Calculated properties

| Formula | Symmetry | Case | Method | Average outward breathing displacement of the defect's nearest neighbours [Å] | Largest host-atom relaxation distance [Å] |
|---|---|---|---|---|---|
| CoCu2Al4 | R-3m | neutral Al monovacancy (V_Al) (next to 6 Al, 3 Co and 3 Cu), 28-atom cell | GGA-PBEsol | -0.039 | 0.192 |
| Mg3ZrIr4 | Im-3m | neutral Ir antisite on the Zr site (Ir_Zr), 32-atom cell | r²SCAN | -0.038 | 0.038 |
| Ni9Ga2As | P4/mmm | neutral Ni monovacancy (V_Ni) (site 4 of 4), 48-atom cell | GGA-PBEsol | -0.034 | 0.049 |
| Ti3Ru2Cu | P4/mmm | neutral Cu-on-Ti antisite (next to 8 Ru), 24-atom cell | r²SCAN | 0.040 | 0.115 |